We ran DFT-r2SCAN on CrPt₆Sb (chromium platinum antimonide) (P4/mmm) and found that its density of states N(E) averaged over approximately EF ± 0.4 eV is 0.856 states/eV per atom, its near-EF spin polarization is 44.25 % and its largest atomic spin magnetic moment is 3.410 Bohr magnetons.
When S substituting for Se (site 2 of 2) in La8GeSe7 (I4/mmm) (1 in 14) is calculated with DFT (LDA), the density of states N(E) averaged over approximately EF ± 0.4 eV is 0.474 states/eV per atom.
We ran DFT-r2SCAN on neutral Cr on the Ni site in L12 Ni₃Cr (32-atom cell) (remark: doubtful) and found that its density of states N(E) averaged over approximately EF ± 0.4 eV is 1.140 states/eV per atom, its near-EF spin polarization is 59.08 %, its net magnetic moment of the simulation cell (spin only) is 13.77 Bohr magnetons and its largest atomic spin magnetic moment is 2.792 Bohr magnetons.
We ran SCAN+rVV10 on Hf12ZrAl3 (P4/mmm) and found that its density of states N(E) averaged over approximately EF ± 0.4 eV is 0.957 states/eV per atom.
We ran DFT-HSE06 on a neutral Co vacancy in MgCoNi2N (P4/mmm) (30-atom cell) and found that its density of states N(E) averaged over approximately EF ± 0.4 eV is 0.233 states/eV per atom, its near-EF spin polarization is -13.08 %, its net magnetic moment of the simulation cell (spin only) is 10.53 Bohr magnetons and its largest atomic spin magnetic moment is 1.795 Bohr magnetons.
When a neutral Y vacancy defect in ZnCuAgY₃Mg₃ (P-6) (27-atom cell) is calculated with DFT (LDA), the density of states N(E) averaged over approximately EF ± 0.4 eV is 0.830 states/eV per atom.
We ran DFT-PBEsol on a neutral Cr vacancy defect in LaCr₆S₈ (lanthanum chromium sulfide) (R-3) (30-atom cell) (remark: doubtful) and found that its density of states N(E) averaged over approximately EF ± 0.4 eV is 0.556 states/eV per atom, its near-EF spin polarization is -0.62 %, its net magnetic moment of the simulation cell (spin only) is 0.431 Bohr magnetons and its largest atomic spin magnetic moment is 1.472 Bohr magnetons.
When the Rh-Ni compound RhNi₇ (Fm-3m) is calculated with DFT-HSE06 (remark: doubtful: the cells may be in different spin or electronic states, so their differences needn't come from the stated change), the density of states N(E) averaged over approximately EF ± 0.4 eV is 0.370 states/eV per atom, the near-EF spin polarization is -45.73 % and the largest atomic spin magnetic moment is 1.159 Bohr magnetons.
When Pd-site Ni in Ti-Pd compound TiPd₂ (I4/mmm) (1 in 18) is calculated with optPBE-vdW, the density of states N(E) averaged over approximately EF ± 0.4 eV is 0.680 states/eV per atom.
We ran HISS on Ge-site Sb (8-fold site) in La₂ScRh₄Ge₃ (lanthanum scandium rhodium germanide) (C222) (1 in 9) and found that its density of states N(E) averaged over approximately EF ± 0.4 eV is 0.386 states/eV per atom.
When Se-site P (site 2 of 2) in Pt₃Se₄ (platinum selenide) (R-3m) (1 in 16) is calculated with vdW-DF3-opt1, the density of states N(E) averaged over approximately EF ± 0.4 eV is 0.327 states/eV per atom.
When Sc₃Hf₅N₈ (scandium hafnium nitride) (R-3m) is calculated with DFT-PBEsol, the density of states N(E) averaged over approximately EF ± 0.4 eV is 0.251 states/eV per atom.
We ran HSEsol on a neutral B interstitial in VS (P-6m2) (36-atom cell) and found that its density of states N(E) averaged over approximately EF ± 0.4 eV is 0.496 states/eV per atom.
When the Pd-Au-Sn compound Pd₈AuSn₂ (Immm) is calculated with MVS, the density of states N(E) averaged over approximately EF ± 0.4 eV is 0.373 states/eV per atom.
We ran LAK on Nb₂VC₂ (niobium vanadium carbide) (P4/mbm) and found that its density of states N(E) averaged over approximately EF ± 0.4 eV is 0.455 states/eV per atom and its Nb₃C₂–V₃C₂ mixing energy (P4/mbm endmembers as reference) is -68.72 meV per atom.
We ran GAM on Si-site Cu in Ba₂Ga₃Si (barium gallium silicide) (Fmmm) (1 in 4) and found that its density of states N(E) averaged over approximately EF ± 0.4 eV is 0.662 states/eV per atom.